Computed values

r²SCAN predicts that monoclinic LiBa2ReN4 in P2_1/m (at 300 K) has a κL ∥ a (within one 100 nm grain) of 1.8 W m-1 K-1, an intragranular κ_lat along the b axis (grain size 100 nm) of 3.0 W m-1 K-1 and an intragranular κ_lat along the c axis (grain size 100 nm) of 1.7 W m-1 K-1.